Simulation summary

Crystal	Space group	Functional	Remark	Result
Mn4Fe2Ga3	P-3m1, trigonal	r²SCAN	-	elastic constant (C11) 218 GPa; elastic constant (C12) 80.6 GPa; elastic constant (C13) 24.7 GPa; elastic constant (C33) 193 GPa; elastic constant (C44) 44.7 GPa; elastic constant (C14) -43.0 GPa
La2Cu3AgGa4	P-4m2, tetragonal	r²SCAN	-	elastic constant (C11) 148 GPa; elastic constant (C12) 44.1 GPa; elastic constant (C13) 78.2 GPa; elastic constant (C33) 118 GPa; elastic constant (C44) 48.1 GPa; elastic constant (C66) 29.2 GPa
SrPtSb2	Cmcm	r2SCAN+rVV10	-	elastic constant (C11) 92.1 GPa; elastic constant (C12) 53.5 GPa; elastic constant (C13) 46.7 GPa; elastic constant (C22) 121 GPa; elastic constant (C23) 60.6 GPa; elastic constant (C33) 113 GPa
CaAg10Al2	Fmmm	r²SCAN	-	elastic constant (C44) 43.1 GPa; elastic constant (C55) 25.4 GPa; elastic constant (C66) 20.0 GPa
Pd6Au5Al	Immm, orthorhombic	r²SCAN	-	elastic constant (C44) 85.6 GPa; elastic constant (C55) 23.8 GPa; elastic constant (C66) 71.1 GPa
In7Te	Fm-3m, cubic	r²SCAN	elastically unstable	elastic constant (C11) 27.9 GPa; elastic constant (C12) 38.6 GPa; elastic constant (C44) 6.9 GPa
RbBi(SeO4)2	P-3	r²SCAN	-	elastic constant (C11) 33.7 GPa; elastic constant (C12) 8.5 GPa; elastic constant (C13) 10.6 GPa; elastic constant (C33) 18.5 GPa; elastic constant (C44) 13.0 GPa; elastic constant (C14) 1.5 GPa
ZrTaGaC	P-6m2, hexagonal	r²SCAN	-	elastic constant (C11) 310 GPa; elastic constant (C12) 97.4 GPa; elastic constant (C13) 119 GPa; elastic constant (C33) 272 GPa; elastic constant (C44) 122 GPa
CoRh	P4/mmm, tetragonal	r²SCAN	-	elastic constant (C11) 371 GPa; elastic constant (C12) 94.0 GPa; elastic constant (C13) 202 GPa; elastic constant (C33) 283 GPa; elastic constant (C44) 147 GPa; elastic constant (C66) 74.1 GPa
W2Mo8Cr	C2/m, monoclinic	r²SCAN	-	elastic constant (C46) 1.2 GPa
ScNiAs	Pnma, orthorhombic	r²SCAN	-	elastic constant (C44) 82.3 GPa; elastic constant (C55) 73.7 GPa; elastic constant (C66) 81.8 GPa
Cu3Nb(PO4)4	Pm, monoclinic	r²SCAN	-	elastic constant (C11) 103 GPa; elastic constant (C12) -1.2 GPa; elastic constant (C13) 33.5 GPa; elastic constant (C22) 149 GPa; elastic constant (C23) -8.4 GPa; elastic constant (C33) 126 GPa
CaAu4As2	R-3m, rhombohedral	r²SCAN	-	elastic constant (C11) 124 GPa; elastic constant (C12) 108 GPa; elastic constant (C13) 42.6 GPa; elastic constant (C33) 87.7 GPa; elastic constant (C44) 9.9 GPa; elastic constant (C14) -1.4 GPa
Ti4SnPN2	P-6m2, hexagonal	r²SCAN	-	elastic constant (C11) 280 GPa; elastic constant (C12) 112 GPa; elastic constant (C13) 117 GPa; elastic constant (C33) 325 GPa; elastic constant (C44) 123 GPa
Ni21Sn2P6	Fm-3m, cubic	r²SCAN	-	elastic constant (C11) 286 GPa; elastic constant (C12) 163 GPa; elastic constant (C44) 61.5 GPa
Mg2CrN3	Cmc21	r²SCAN	-	elastic constant (C44) 89.1 GPa; elastic constant (C55) 87.9 GPa; elastic constant (C66) 55.2 GPa
Mg4Ag2Ga5	P2/m, monoclinic	r²SCAN	-	elastic constant (C44) 26.4 GPa; elastic constant (C55) 21.7 GPa; elastic constant (C66) 25.4 GPa; elastic constant (C15) -10.6 GPa; elastic constant (C25) 1.3 GPa; elastic constant (C35) 4.1 GPa
BaNiGe	Pnma, orthorhombic	r²SCAN	-	elastic constant (C44) 24.7 GPa; elastic constant (C55) 20.8 GPa; elastic constant (C66) 9.1 GPa
ScNiRh2B	P4/mmm, tetragonal	r²SCAN	-	elastic constant (C11) 397 GPa; elastic constant (C12) 126 GPa; elastic constant (C13) 107 GPa; elastic constant (C33) 360 GPa; elastic constant (C44) 65.6 GPa; elastic constant (C66) 87.0 GPa
Ba2AlSbSe5	Cmc2_1, orthorhombic	r2SCAN+rVV10	-	elastic constant (C44) 16.6 GPa; elastic constant (C55) 31.0 GPa; elastic constant (C66) 23.0 GPa
Sr3Ni2Zn4	C2/m, monoclinic	r²SCAN	-	elastic constant (C11) 57.8 GPa; elastic constant (C12) 32.0 GPa; elastic constant (C13) 30.8 GPa; elastic constant (C22) 65.1 GPa; elastic constant (C23) 39.1 GPa; elastic constant (C33) 62.3 GPa
TaV3C	Pnma, orthorhombic	r²SCAN	-	elastic constant (C44) 132 GPa; elastic constant (C55) 132 GPa; elastic constant (C66) 135 GPa
TlCu2IBr2	P2_1/m, monoclinic	r2SCAN+rVV10	-	elastic constant (C44) 14.4 GPa; elastic constant (C55) 8.4 GPa; elastic constant (C66) 13.1 GPa; elastic constant (C15) 2.0 GPa; elastic constant (C25) -0.3 GPa; elastic constant (C35) -0.4 GPa
Y8GeP3Se4	R-3m	r²SCAN	-	elastic constant (C11) 155 GPa; elastic constant (C12) 40.7 GPa; elastic constant (C13) 54.0 GPa; elastic constant (C33) 134 GPa; elastic constant (C44) 68.4 GPa; elastic constant (C14) -19.6 GPa